HSE06 hybrid DFT gives the (0001) facet of Zn2CuCa2P3 (space group P6_3/mmc) (Zn termination above P, from the bulk band edges) an E_vac − E_CBM of 3.12 eV.

r2SCAN meta-GGA gives the (001) facet of Zn2GeSiAs4 (space group I-4) (a half-occupied layer of As termination above ZnGe, from the bulk band edges) an E_vac − E_CBM of 4.20 eV.

HSE06 hybrid DFT gives the (100) facet of zinc germanium nitride (ZnGeN2) (space group P2_1/c) (Zn termination above N, from the bulk band edges) an E_vac − E_CBM of 3.05 eV.

HSE06 hybrid DFT predicts that the (111) facet of strontium orthogermanate (Sr2GeO4) (space group Fddd) (Sr termination above O, from the bulk band edges) has an E_vac − E_CBM of -0.68 eV.

HSE06 hybrid DFT gives the (103) facet of Mg2BaSb2 (space group I4/mmm) (Mg termination above Sb, from the bulk band edges) an E_vac − E_CBM of 3.00 eV.

r2SCAN+U predicts that the (110) facet of SrNi2FeP3O12 (space group Imma) (a half-occupied layer of Fe termination above O, from the bulk band edges) has an E_vac − E_CBM of 4.40 eV.

HSE06 hybrid DFT gives the (010) facet of silicon dioxide (SiO2) (space group C2/m) (O termination above 2 Si, from the bulk band edges) an E_vac − E_CBM of 1.95 eV. In the lab, SiO2 (amorphous) shows an electron affinity of 0.9 eV (298 K).

r2SCAN meta-GGA predicts that the (116) facet of NbCu2NdSr2O8 (space group I4/mcm) (a half-occupied layer of O termination above 2 O, from the bulk band edges) (remark: 4f levels left out) has an E_vac − E_CBM of 4.86 eV.

HSE06 hybrid DFT predicts that the (20-1) facet of Nd3Si2S8Br (space group C2/c) (S termination above S, S and S, from the bulk band edges) (remark: 4f levels left out) has an E_vac − E_CBM of 3.52 eV.

r2SCAN meta-GGA predicts that the (11-20) facet of BaZnBO3F (space group P-6) (O termination above O and BaZnBF, from the bulk band edges) has an E_vac − E_CBM of 2.35 eV.

r2SCAN meta-GGA gives the (310) facet of zinc cyanamide (ZnCN2) (space group I-42d) (Zn termination above N, from the bulk band edges) an E_vac − E_CBM of 2.41 eV.

HSE06 hybrid DFT predicts that the (101) facet of beta-K2SO4-type rubidium tetrachlorocobaltate(II) (2 Cl termination above Rb, from the bulk band edges) has an E_vac − E_CBM of 2.31 eV.